Calculated properties

r2SCAN+rVV10 gives Zr5Bi4 in #87 a states at the Fermi level of 0.77 per eV per atom.
r²SCAN gives BaGa2Sn6 in #123 a states at the Fermi level of 0.45 per eV per atom.
r2SCAN+rVV10 predicts that AuSn4Sb2 in #12 has a states at the Fermi level of 0.34 per eV per atom.
r²SCAN gives SrPtCu2 in #160 a states at the Fermi level of 0.37 per eV per atom.
r²SCAN gives NbRhP in #189 a states at the Fermi level of 0.47 per eV per atom.
r²SCAN predicts that V2Ru3In in P4/mmm has a states at the Fermi level of 0.76 per eV per atom.
r2SCAN+rVV10 gives Y3Se2S2 in #12 a states at the Fermi level of 0.25 per eV per atom.
r²SCAN predicts that Ca2Zn3In5 in #72 has a states at the Fermi level of 0.28 per eV per atom.
r²SCAN predicts that Ba2SrAg6 in P6/mmm has a states at the Fermi level of 0.34 per eV per atom.
r²SCAN gives AuTaS2 in P-6m2 a states at the Fermi level of 0.091 per eV per atom.
r²SCAN predicts that LaPd2Si2 in P4/nmm has a states at the Fermi level of 0.50 per eV per atom.
r²SCAN predicts that LaFeC2 in #9 has a states at the Fermi level of 0.051 per eV per atom.